DFT results

hybrid DFT (HSE06) predicts that germanium on the antimony site (site 5 of 5) in ordered In0.25Al0.75As0.375Sb0.625 [No. 160] (substituted fraction x = 1/15) (remark: doubtful: it includes the strain energy of another functional's geometry) has a substitution energy of 1.2 eV.
hybrid DFT (HSE06) predicts that PtSbSe [No. 31] (remark: doubtful: it includes the strain energy of another functional's geometry) has a ΔHf of -0.5 eV/atom.
DFT (r2SCAN) gives Fe substituting for Pd (site 3 of 4) in Pd9NiIn2 [P4/mmm] (1 in 18) a density of states within about 0.4 eV of the Fermi energy of 0.820 states/eV per atom and a max. atomic spin moment ms of 3.325 μ_B.
DFT (r2SCAN) predicts that carbon on the boron site in CaB12Sn [No. 225] (substituted fraction x = 1/48) has a unit-cell edge length a of 8.322 angstrom, a mean dopant-site bond length (CN = 5) of 1.677 angstrom and a lattice volume change on a per-atom basis of -0.393 %.
r²SCAN+D3(BJ)-ATM+SOC gives cadmium on the gallium site (16-fold site) in Y7Ga3N2 [No. 10] (substituted fraction x = 1/6) a density of states within about 0.4 eV of the Fermi energy of 0.473 states/eV per atom.
hybrid DFT (HSE06) predicts that the BeTl2SiTe4(100) surface [No. 121] (film thickness 4.2 Å) has an EA of 4.6 eV.
hybrid DFT (HSE06) gives the SrSn5Te6(010) surface [No. 12] (film thickness 6.7 Å) (remark: doubtful: it includes the strain energy of another functional's geometry) a surface energy of 0.5 J m⁻².
DFT (PBEsol) gives aluminum on the germanium site in germanium dioxide [No. 82] (substituted fraction x = 1/12) a cell spin magnetic moment of 1 μ_B and a max. atomic spin moment ms of 0.276 μ_B.
DFT (PBEsol) predicts that TaCu [No. 129] (remark: without LO-TO splitting) has a top zone-centre optical mode of 234 cm^-1.
DFT (PBEsol) predicts that Sn3Se4 [C2/m] has a density of states within about 0.2 eV of the Fermi energy of 0.387 states/eV per atom, a Hill-averaged shear modulus GH of 13.76 GPa, a Young's modulus (Voigt–Reuss–Hill average) of 37.30 GPa, an isotropic Poisson ratio (VRH) of 0.356, a polycrystalline longitudinal elastic wave velocity vl of 3.243 km s⁻¹ and a speed of sound (shear waves, polycrystal) of 1.534 km s⁻¹.
DFT (r2SCAN) predicts that Cu substituting for Mn in Ti3MnFe2 [P4/mmm] (1 in 4) has a density of states within about 0.4 eV of the Fermi energy of 0.451 states/eV per atom, a cell spin magnetic moment of 0.000 μ_B and a max. atomic spin moment ms of 0.000 μ_B.
DFT (r2SCAN) predicts that the B2CS(110) surface [No. 122] (film thickness 10.2 Å) has an ionization potential (IP) of 5.3 eV.
vdW-DF3-opt2 gives the CuAl5(101) surface [No. 123] (film thickness 13.6 Å) a calculated band gap of 0.0 eV.
hybrid DFT (HSE06) gives dititanium carbide [No. 164] a density of states within about 0.2 eV of the Fermi energy of 0.455 states/eV per atom and an average vF of 3.903 10⁵ m/s.
r²SCAN+rVV10 gives the SrAgCrTe3(010) surface [No. 11] (film thickness 4.2 Å) (remark: doubtful: it includes the strain energy of another functional's geometry) a surface energy of 0.5 J m⁻².
SevenNet-0 (machine-learned potential) gives Sb substituting for Sn (next to 3 Ge and 1 Sn) in Sn3Ge5Si4 [Cm] (1 in 9) a substitution energy of 0.1 eV.
hybrid DFT (HSE06) predicts that a neutral vacancy on the indium sublattice (site 1 of 3) in Au2In3Sn [No. 115] (simulation box of 24 atoms) has a density of states within about 0.4 eV of the Fermi energy of 0.299 states/eV per atom.
DFT (r2SCAN) predicts that a neutral copper-on-tantalum antisite in TaRhCu4 [No. 216] (simulation box of 24 atoms) has an average displacement of first-nearest-neighbor atoms away from the defect site of 0.006 angstrom and a maximum host-atom displacement Δr_max of 0.126 angstrom.
DFT (r2SCAN) predicts that lithium on the silicon site (site 1 of 2) in α-silicon nitride (substituted fraction x = 1/24) (remark: doubtful: the cell isn't fully relaxed) has a cell spin magnetic moment of 3 μ_B and a max. atomic spin moment ms of 0.520 μ_B.
DFT (r2SCAN) gives the monoclinic scandium oxyfluoride(010) surface [No. 14] (film thickness 10.2 Å) an avg. NN distance rNN of 2.030 angstrom, a film thickness (nucleus to nucleus) of 9.309 angstrom and a shortest interatomic distance of 1.872 angstrom.
DFT (PBEsol) predicts that the Li4CuNBr2(100) surface [No. 71] (film thickness 9.1 Å) has a calculated band gap of 0.0 eV.
MS1 predicts that the TaCuZn2(110) surface [No. 123] (film thickness 5.9 Å) has a density of states within about 0.2 eV of the Fermi energy of 0.539 states/eV per atom.
hybrid DFT (HSE06) gives the ScZrRuFe(110) surface [No. 216] (film thickness 11.1 Å) a density of states within about 0.2 eV of the Fermi energy of 0.396 states/eV per atom, a spin polarisation in the vicinity of the Fermi level of -3.39 % and a max. atomic spin moment ms of 2.791 μ_B.
hybrid DFT (HSE06) gives a neutral vacancy on the lead sublattice in CaRuPb2O6 [No. 14] (simulation box of 40 atoms) a density of states within about 0.4 eV of the Fermi energy of 0.084 states/eV per atom, a spin polarisation in the vicinity of the Fermi level of 77.17 %, a cell spin magnetic moment of 6 μ_B and a max. atomic spin moment ms of 1.471 μ_B.